Na2CdGeO4(100) slab (space group I-4), 5.1 Å thick; PBEsol; E_vac − E_CBM 3.06 eV
W5Cr3N8 (space group P3m1); r²SCAN; lattice constant a 2.976 Å; lattice parameter c 23.54 Å
Ag4Al3(100) slab (space group Immm), 6.1 Å thick; r²SCAN+SOC (remark: doubtful: it includes the strain energy of another functional's geometry); γ_surf 1.05 J m-2
YSc2S3(10-10) slab (space group P-3m1), 6.4 Å thick; HSE06 (remark: doubtful: it includes the strain energy of another functional's geometry); γ_surf 1.14 J m-2
Sc5Ru4Rh (space group P4/mmm); r²SCAN+SOC; electronic DOS in a window of about ±0.2 eV centered on the Fermi energy 0.693 states/eV per atom
CaLaNiCu (space group Amm2); SevenNet-l3i5 (machine-learned potential) (remark: without LO-TO splitting); highest phonon wavenumber at q = 0 (without LO–TO splitting) 177 cm-1
Sn6GeO8 (space group P6_3mc), neutral O monovacancy (site 4 of 4), 30 atoms/cell; DD-r²SCANH; calculated largest eigenvalue gap in the neighborhood of the Fermi level 3.027 eV; calculated E_LUMO − E_HOMO 3.027 eV
ZrFe3B2 (space group P6/mmm), S substituting for B, 1 of 12 replaced; PBEsol; electronic DOS in a window of about ±0.4 eV centered on the Fermi energy 0.851 states/eV per atom; spin polarization near the Fermi level -35.82 %; total spin moment per cell 12.8 Bohr magnetons; highest spin magnetic moment among all atomic sites 0.851 Bohr magnetons
TaNb4Ga3 (space group C2/c), neutral Ta monovacancy, 32-atom supercell, elemental reference states; HSE06 (remark: doubtful: it includes the strain energy of another functional's geometry); formation energy 2.59 eV
Pb2Cd6Se5Te3 (space group P1), neutral Te vacancy (site 3 of 3), 32-atom cell; RS-DDH; calculated largest eigenvalue gap in the neighborhood of the Fermi level 1.618 eV; calculated E_LUMO − E_HOMO 1.618 eV
Sc4C2SbTe(11-20) slab (space group P-6m2), 8.6 Å thick; r²SCAN; work function φ 3.90 eV
Mo2Ge3(001) slab (space group C2/m), 8.0 Å thick; PBEsol; work function φ 4.68 eV
CaCu4Zn4, (101)-oriented slab, about 11 Å thick, orientation given in the ordered crystal's axes, with lithium in place of the outermost copper; r²SCAN; calculated energy band gap 0.00 eV
Hf4Ti2Al3C3 (space group C2/c), Ge substituting for C (site 2 of 2), 1 of 6 replaced; r²SCAN; lattice constant a 9.797 Å; unit-cell edge length b 5.659 Å; lattice parameter c 14.47 Å; avg. dopant–NN distance (6 neighbors) 2.464 Å; relative change in volume per atom 4.410 %
Ga7NP2As4 (space group P1), neutral Ga monovacancy (site 3 of 7), 28-atom supercell, elemental reference states; r²SCAN; formation energy 3.73 eV
Zr2PdAl3 (space group R-3m), Ta substituting for Zr, 1 in 8; r²SCAN; lattice constant a 5.317 Å; lattice parameter c 12.56 Å; avg. dopant–NN distance (16 neighbors) 3.086 Å; relative change in volume per atom -1.459 %
MgZn2Se2Te (space group Imm2); HISS; calculated energy band gap 2.53 eV
ThMn12-type Be12Ti, Mg substituting for Ti, 1 of 4 replaced; PBEsol; energy of substitution 2.41 eV
Na2CaBr4 (space group C2/m); r²SCAN; atomic volume 30.4 A^3/atom
TaNbIn(100) slab (space group I4mm), 5.2 Å thick; r²SCAN; mean nearest-neighbour distance 2.734 Å; extent of the slab's atomic coordinates along the surface normal 3.932 Å; minimum distance between any two atoms 2.646 Å
Li2TiF6 (space group P4_2/mnm); DD-r²SCANH; calculated largest eigenvalue gap in the neighborhood of the Fermi level 9.861 eV; calculated E_LUMO − E_HOMO 9.861 eV
MoSi2(001) slab (space group Pnma), 8.4 Å thick; PET-OMAD-S (machine-learned potential); γ_surf 2.71 J m-2
ZrPd2O6(11-20) slab (space group P-31m), 10.2 Å thick; PBEsol; ionization potential 6.55 eV
Y3PtPd2Sn3 (space group P-62m); r²SCAN; lattice constant a 7.501 Å; lattice parameter c 4.012 Å; density ρ 8.756 g/cm^3; mean nearest-neighbour distance 2.876 Å; minimum distance between any two atoms 2.793 Å
Na2Li2IrO4(001) slab (space group C2/m), 6.0 Å thick; r²SCAN+rVV10; work function φ 2.64 eV
LaCu2BiO2Se2 (space group P4mm), I substituting for Se (site 2 of 2), 1 in 8; r²SCAN; avg. dopant–NN distance (4 neighbors) 3.339 Å; relative change in volume per atom 4.912 %
ordered Mg0.5Zn0.5O (space group Pmmn); PBEsol; Hill-averaged shear modulus G_H 89.92 GPa; isotropic Young's modulus in the Voigt–Reuss–Hill (VRH) scheme 230.0 GPa; ν_VRH 0.279; isotropic aggregate V_P 7.444 km/s; S-wave velocity of the polycrystalline material 4.122 km/s; Debye temperature derived from elastic moduli 644.5 K
In3As2Sb (space group P-3m1), neutral Sb self-interstitial, 24-atom supercell, elemental reference states; HSE06 (remark: doubtful: it includes the strain energy of another functional's geometry); formation energy 1.63 eV
Ni8Al(001) slab (space group I4/mmm), 7.0 Å thick; LDA; calculated energy band gap 0.00 eV
BaPb2Sc4O9 (space group R-3m); LDA (remark: doubtful: it includes the strain energy of another functional's geometry); heat of formation -3.26 eV per atom
TaPt2Se3Te3 (space group Cm); PBEsol; electronic DOS in a window of about ±0.2 eV centered on the Fermi energy 0.511 states/eV per atom; Hill-averaged shear modulus G_H 19.06 GPa; isotropic Young's modulus in the Voigt–Reuss–Hill (VRH) scheme 47.85 GPa; ν_VRH 0.255; isotropic aggregate V_P 2.535 km/s; S-wave velocity of the polycrystalline material 1.454 km/s
CrSbSe(001) slab (space group P2_13), 9.4 Å thick; PET-OMat-S (machine-learned potential); γ_surf 0.59 J m-2